First-principles data

Within transition-state theory on optB88-vdW//r²SCAN+rVV10, the reaction HfCl4 → HfCl3* + Cl* at a full inhibitor layer of HCOOH (bound by HCOOH + OH* → CHO2* + H2O; 6.7 per nm²) on amorphous HfO2 surface bearing 6.7 OH groups per nm² (1.19 nm² cell, gas at 10 Pa) (remark: not checked against measurements; from a constrained structure, not a true saddle; one patch of a glass that a learned potential made; other bonds change too; the product can fall back, so it assumes a further step that takes 1 s; with estimated vibrations) is found to have a log10 of the site-normalized net reaction rate in s⁻¹ at 150 °C, with competing channels neglected of -17.7, a log10 of the site-normalized net reaction rate in s⁻¹ at 250 °C, with competing channels neglected of -16.9 and a log10 of the site-normalized net reaction rate in s⁻¹ at 350 °C, with competing channels neglected of -16.3.